Simulation summary

TlCu3Se2 in C2/m was studied in DFT (r2SCAN), where its K/μ equals 2.78, its longitudinal wave velocity equals 2.94 km/s, its shear sound velocity equals 1.45 km/s, its Debye sound velocity vD equals 1.63 km/s, its T_Debye equals 179 K and its glass limit of κ_lat equals 0.45 W/(m·K). Ti2Ni9In in P4/mmm was studied in DFT (r2SCAN) (remark: metallic, and in good metals electrons carry most of the heat), where its K/μ equals 2.14, its longitudinal wave velocity equals 6.10 km/s, its shear sound velocity equals 3.28 km/s, its Debye sound velocity vD equals 3.66 km/s, its T_Debye equals 479 K and its glass limit of κ_lat equals 1.4 W/(m·K).